First-principles data

Formula, Symmetry, Method, Result
ordered Cs0.5Rb1.5CdGe, Pm, r²SCAN, energy above hull 3 meV/atom; cohesive energy 1.79 eV/atom; density 4.09 g/cm³
SrCu4Sb2 (strontium copper antimonide), R-3m, r²SCAN, states at the Fermi level 0.28 per eV per atom
Ba2ZnPN, P2_1/m, r2SCAN+rVV10, hole mass (along b) 0.16 m_e; hole mass (at 2° from c) 1.0 m_e; hole mass (at 2° from the normal to the bc plane) 33 m_e
HfZr2NiRh2Al3, Amm2, r²SCAN, "electrons per atom (filled shells, Rh 4d) 8.3; band centre from the Fermi level (filled shells, Rh 4d) -3.15 eV; electrons per atom (filled shells, Al 3p) 2.4; band centre from the Fermi level (filled shells, Al 3p) -3.01 eV"
Rb3Ag2CeF9 (rubidium silver cerium fluoride), P-3m1, r²SCAN, distance to the next valence band 0.00 eV
Rb2NiWS4, Fddd, HSE06, calculated band gap 1.6 eV
Ag(BF4)F, P4/n, r²SCAN, magnetic moment 0.0 μB/atom
Ni2CoBr6 (nickel cobalt bromide), C2/m, r2SCAN+U+rVV10, electron effective mass 9.30 m_e
Ru5Pt4 intermetallic, I4/mmm, r²SCAN, reflectance (450 nm) 74 %; reflectance (550 nm) 77 %; reflectance (633 nm) 79 %; reflectance (650 nm) 79 %
Sc6Rh5Au intermetallic, Cmmm, r²SCAN, interband ε2 (0.5 eV) 103; interband ε2 (0.75 eV) 38; interband ε2 (1 eV) 23; interband ε2 (1.25 eV) 15; interband ε2 (1.5 eV) 12; interband ε2 (2 eV) 8.7
KLuZnS3 (potassium lutetium zinc sulfide), Cmcm, HSE06, calculated least direct gap 3.83 eV; calculated band gap with spin-orbit coupling 3.71 eV
Ag3Bi3GeS8, R-3m, r2SCAN shifted to the HSE06 gap, refractive index at long wavelengths 3.44; electronic permittivity 11.9; refractive index at 589 nm 3.94; birefringence at long wavelengths 0.355; birefringence at 589 nm 0.383; onset of direct absorption at 1 per μm 1.55 eV
Sc3Ag4Si4 (scandium silver silicide), Immm, r²SCAN, shear modulus 38.0 GPa; Young's modulus 99.9 GPa; Poisson ratio 0.31; density 5.68 g/cm³; hydrostatic bulk modulus 74.3 GPa; universal anisotropy index 2.2
Rb2LaScSe4 (rubidium lanthanum scandium selenide), P2/m, r2SCAN+rVV10, mean Bader charge (Rb) 0.78 e; mean Bader charge (La) 1.84 e; mean Bader charge (Sc) 1.84 e; mean Bader charge (Se) -1.31 e
Y2FePtC, P4/mmm, r2SCAN with spin–orbit coupling, magnetic anisotropy constant -5.40 MJ/m³; magnetic anisotropy energy -3.0 meV per magnetic atom
Al(SH)Se, Cm, r2SCAN+rVV10, nearest neighbours (H–S) 1.35 Å; nearest neighbours (Al–S) 2.19 Å; nearest neighbours (Al–Se) 2.43 Å